Simulation summary

[HSE06+SOC] GaAs0.3125Sb0.6875–In0.5625Ga0.4375As heterointerface (substrate: InP(001)): electron barrier from the first layer into the second = -0.605 eV, hole barrier from the first layer into the second = 0.554 eV, calculated first layer's gap = 0.652 eV, calculated second layer's gap = 0.601 eV
[r2SCAN+rVV10] R-3m NaTmS2(10-14) on Fd-3m Si(100): work of separation = 1.20 J/m², shortest distance across = 2.27 Å, interface dipole = -1.80 eV
[r2SCAN+rVV10] TmN(100) grown on rhombohedral Al2O3(0001): work of separation = 1.93 J/m², shortest distance across = 1.86 Å, interface dipole = 0.374 eV
[r2SCAN+rVV10 with HSE06 band edges] SiSe2(010)/Al4CO4(010) heterojunction: valence offset (film less substrate) = 1.37 eV, conduction offset (film less substrate) = -1.19 eV
[r2SCAN+rVV10] Pt(111)/zircon-structured ZrSiO4(101): spacing = 2.34 Å
[r2SCAN+rVV10 with HSE06 band edges] TiTc(110) contact to Cu2ZnGeS4(110) (remark: this method failed a lab check: a barrier's change between two metals on one substrate): electron barrier = 0.954 eV, hole barrier = 0.707 eV
[r2SCAN+rVV10] TaAs(103) grown on Sb2Se3(101): shortest distance across = 2.60 Å, interface dipole = 0.0248 eV
[r2SCAN+rVV10 with HSE06 band edges] Ba3P14(10-1)/Si3Ge(112) [diamond structure (110)] heterojunction: valence offset (film less substrate) = -1.22 eV, conduction offset (film less substrate) = 0.387 eV
[DFT (r2SCAN)] SrAl4O7 (C2/c): density = 3.25 g/cm³, energy above competing phases = 13 meV/atom, cohesive energy = 6.32 eV/atom [measured: SrAl4O7 (β, orthorhombic, Cmme): density = 4.84 g/cm³ (single crystal, X-ray density, phase prepared at high pressure)]
[r2SCAN+rVV10 with HSE06 band edges] P63/mmc WSe2(0001) on P-3m1 MgAl2C2(0001), fit 2: valence offset (film less substrate) = -0.744 eV, conduction offset (film less substrate) = -1.85 eV
[r2SCAN+rVV10] P63/mmc Sr(10-11) on P63/mmc Ru(10-10): work of separation = 2.58 J/m², shortest distance across = 3.02 Å, contact potential = -2.27 eV
[r2SCAN+rVV10] Pd(111) grown on SrMg2As2(0001), lattice match 2 (remark: this method failed a lab check: work of separation): work of separation = 2.18 J/m²
[r2SCAN+rVV10 with HSE06 band edges] MgSe2(100)/NaBr(100) heterojunction, lattice match 2: valence offset (film less substrate) = 1.30 eV, conduction offset (film less substrate) = -1.37 eV
[r2SCAN with hybrid band edges] amorphous Si0.8Sc0.2O1.9 on GaN (remark: a learned potential made the glass; this method failed a lab check: barrier for electrons): electron barrier = 4.16 eV
[HSE06 with r2SCAN's spin-orbit shift] Bi2Te2Se/PbI2 vdW heterojunction: calculated lower sheet's gap = 2.54 eV
[r2SCAN+rVV10] NbSe2(0001) grown on Ba2ZrS4(001) (remark: this method failed a lab check: work of separation): work of separation = 0.427 J/m²
[DFT (r2SCAN)] LaYN2 (P4/mmm), (110) facet: ionization potential = 2.73 eV
[r2SCAN+rVV10 with HSE06 band edges] AgGaS2(101)/InGaAs2(100) [zincblende (110)] heterojunction, lattice match 2: valence offset (film less substrate) = -0.961 eV, conduction offset (film less substrate) = 0.751 eV
[r2SCAN+rVV10 with HSE06 band edges] GeS(100)/AlTaO4(010) heterojunction, lattice match 2: valence offset (film less substrate) = 2.75 eV, conduction offset (film less substrate) = -0.544 eV
[r2SCAN+rVV10] ZnV2O6(10-1) grown on Si(110): work of separation = 1.79 J/m², shortest distance across = 1.66 Å, interface dipole = 0.490 eV
[HSE06 with r2SCAN's spin-orbit shift] BiTeCl on WSTe (remark: unreliable, as it has next to no gap): calculated lower sheet's gap = 1.65 eV, calculated upper sheet's gap = 1.54 eV
[r2SCAN+rVV10 with HSE06 band edges] F-43m BeS(110) on Im-3 IrP3(110): valence offset (film less substrate) = -2.74 eV, conduction offset (film less substrate) = 0.641 eV
[r2SCAN+rVV10 with HSE06 band edges] cubic ZrO2(110)/KZnF3(110) heterojunction: valence offset (film less substrate) = 1.05 eV, conduction offset (film less substrate) = -0.328 eV
[r2SCAN+rVV10] Al(110) grown on GeS2(001): shortest distance across = 2.22 Å, interface dipole = -0.705 eV
[r2SCAN+rVV10] KMgF3(100) grown on Ge(100): work of separation = 0.512 J/m², shortest distance across = 2.54 Å, interface dipole = -0.898 eV
[r2SCAN+rVV10 with HSE06 band edges] P63/mmc Ti(0001) on P63/mmc Al5C3N(0001) (remark: this method failed a lab check: a barrier's change between two metals on one substrate): electron barrier = 0.741 eV, hole barrier = 1.56 eV
[r2SCAN+rVV10] tetragonal ZrO2(100) grown on c-BN(110): work of separation = 2.44 J/m², shortest distance across = 1.53 Å, interface dipole = -2.71 eV
[DFT (r2SCAN)] YSi deposited on CdS(0001): interface energy = -2.17 J/m²
[DFT (r2SCAN)] MoSi2 deposited on CdSe(0001): interface energy = 1.66 J/m²
[r2SCAN+rVV10] ZnAlAsSe (Pmn21), partner: Ag(001), face: (1 0 0): work of adhesion to Ag(001) by r2SCAN+rVV10 = 0.95 J/m², wetting ratio with Ag(001) by r2SCAN+rVV10 = 0.37, energy of the interface with Ag(001) by r2SCAN+rVV10 = 1.09 J/m²
[r2SCAN+rVV10] P63/mmc Ti2AlC(0001) on R-3m RbSmO2(0001) (remark: this method failed a lab check: work of separation): work of separation = 0.357 J/m²
[r2SCAN+rVV10] Fm-3m SnF3(111) on P-31m InSiTe3(0001): work of separation = 0.160 J/m², shortest distance across = 3.11 Å, interface dipole = 0.583 eV